- Lu₃Zr₂N₂ (space group P-3m1, #164): r²SCAN density 9.40 g/cm³, cohesive energy 5.98 eV/atom, states at Fermi level 0.386 per eV per atom